Al$_{2}$As$_{7}$In$_{5}$ (P1), $\mathrm{V_{Al}}$[0] defect (site 2 of 2), 28-atom simulation cell
functional: r2SCAN
average nearest-neighbor outward relaxation at the defect site: -0.167 Å
displacement d$_{max}$ of the most displaced host atom: 0.314 Å

chalcopyrite CdP$_{2}$Si(110), 18.0 Å thin film
functional: HSE06
computed band-gap energy: 1.81 eV
experimental value: bulk CdP2Si (I-42d): band gap = 2.2 eV

Br$_{4}$Cs$_{3}$In (I4/mmm)
functional: LDA
computed band-gap energy: 2.85 eV

CdAlSbTe (R3m), Ag substituting for Cd, 1 in 7
functional: HSE06
remark: doubtful: it includes the strain energy of another functional's geometry
substitutional energy: 1.44 eV

PSYZn, freestanding sheet
functional: LDA
electron affinity (EA): 5.36 eV

AlSn5Ge8Te14 (Cm), middle pair
functional: PBEsol
remark: doubtful
pair interaction energy (negative = attractive): -0.176 eV

RhS$_{3}$Sb, $\mathrm{Sn_{Rh}}$ defect in a sheet, 1 of 8 replaced
functional: HSE06
remark: doubtful: it includes the strain energy of another functional's geometry
substitutional energy: 1.46 eV

ZrS2, P substituting for S in a sheet, 1 in 24
functional: LDA
work function Φ: 6.66 eV

Pd$_{3}$Pt$_{5}$ (R$\bar{3}$m), $\mathrm{Au_{Pd}}$ defect, 1 of 12 replaced
functional: SOGGA
remark: doubtful: it includes the strain energy of another functional's geometry
substitutional energy: 0.22 eV

MnN$_{3}$Sr$_{3}$ (P6$_{3}$/m)
functional: vdW-DF
net magnetic moment μ: 0.16 μ_B/atom

HfCl2Br2 (P2/c), La substituting for Hf, 1 in 6
functional: r2SCAN+D3(BJ)
net spin magnetic moment per cell: 1 Bohr magnetons
largest local spin magnetic moment μ$_{spin}$: 0.442 Bohr magnetons

Ta5Nb2Co6 (R-3m)
functional: MACE-MPA-0 (machine-learned potential)
bulk modulus B: 236 GPa